First-principles data

SmNiO3 in Pnma; r2SCAN+U; nickel electric field gradient (V_zz): -0.51 ×10²¹ V/m²; η_Q(Ni): 0.70; modulus of the nickel nuclear quadrupole coupling e²Qq/h: 1.99 MHz; highest NQR transition frequency for Ni: 1.07 MHz
Cs4H2BrF in Imma; r2SCAN+rVV10; bromine electric field gradient (V_zz): -0.98 ×10²¹ V/m²; η_Q(Br): 0.54; modulus of the bromine nuclear quadrupole coupling e²Qq/h: 7.29 MHz; highest NQR transition frequency for Br: 3.82 MHz; fluorine electric field gradient (V_zz): -0.37 ×10²¹ V/m²; η_Q(F): 0.83